First-principles data

With r²SCAN+rVV10//rev-vdW-DF2, we obtain for Ru(CH<sub>3</sub>)* + H* -> Ru* + CH<sub>4</sub>* on ruthenium(0001) (remark: this method puts whole depositions too far uphill) a ΔE<sub>r</sub> (each adsorbed species calculated separately) of 0.54 eV.